Computed values

Within r²SCAN+rVV10, a freestanding (110)-oriented Hf0.5Zr0.5O2 thin film 8 cation layers thick, cut from the ferroelectric orthorhombic Pca2_1 phase ([001] polar axis, layer-by-layer Hf/Zr ordering, peroxide-type O adsorption on both faces (1 added O per face per 37 Å²)) (remark: not checked against measurements) is found to have a distance between cation planes 1 and 2, counting inward from the surface (average of top and bottom faces) of 1.447 Å, a distance between cation planes 2 and 3, counting inward from the surface (average of top and bottom faces) of 2.125 Å, a distance between cation planes 3 and 4, counting inward from the surface (average of top and bottom faces) of 1.558 Å and a distance between cation planes 4 and 5, counting inward from the surface (average of top and bottom faces) of 2.071 Å.

Within r²SCAN+rVV10, an unsupported (110) nanosheet comprising 6 cationic layers of t-ZrO2 (P42/nmc) (Miller indices based on a 3.6 × 3.6 × 5.2 Å unit cell, replacement of 3 O with 2 N, 1 such per 26 Å² cell on each surface) (remark: not checked against measurements; it may have no barrier to the lower form; only metastable) is found to have a distance between cation planes 1 and 2, counting inward from the surface (average of top and bottom faces) of 2.482 Å, a distance between cation planes 2 and 3, counting inward from the surface (average of top and bottom faces) of 2.551 Å and a distance between cation planes 3 and 4, counting inward from the surface (average of top and bottom faces) of 2.516 Å.

a free-standing (100) film of 6 cation layers cut from θ (C2/m) Al2O3 (indexed on a 11.8 × 2.9 × 5.6 Å cell, 2×1 cell, with 1 × (3 O replaced by 2 N) on each face per 33 Å² cell) was studied in r²SCAN+rVV10 (remark: not checked against measurements), where its distance between cation planes 1 and 2, counting inward from the surface (average of top and bottom faces) equals 3.085 Å, its distance between cation planes 2 and 3, counting inward from the surface (average of top and bottom faces) equals 2.878 Å and its distance between cation planes 3 and 4, counting inward from the surface (average of top and bottom faces) equals 2.845 Å.

Within r²SCAN+rVV10, a free-standing α-PbO2-type (Pbcn) GeO2(100) slab with 6 cation layers (indexed in a 4.3 × 5.3 × 4.8 Å basis, double-sided H2O adsorption, 1 per side per 25 Å² cell) (remark: not checked against measurements) is found to have a distance between cation planes 1 and 2, counting inward from the surface (average of top and bottom faces) of 2.143 Å, a distance between cation planes 2 and 3, counting inward from the surface (average of top and bottom faces) of 2.149 Å and a distance between cation planes 3 and 4, counting inward from the surface (average of top and bottom faces) of 2.155 Å.